Simulation summary

GaAl2AsSb2 [Imm2], at 6 GPa
functional: r2SCAN
lowest zone-center optical phonon frequency (negative if imaginary): 60.37 cm-1